Simulation summary

When Pb3Sn2Se4Te (R3m, no. 160) is calculated with GGA-PBEsol, the E_form is -0.46 eV/atom.

When a neutral Ta-on-W antisite in Ta2WMo2 (Fmm2, no. 42) (supercell of 35 atoms) is calculated with r²SCAN (remark: doubtful: the result may have an error that comes from the set-up or the analysis), the mean outward relaxation of the nearest neighbours around the defect is 0.013 Å.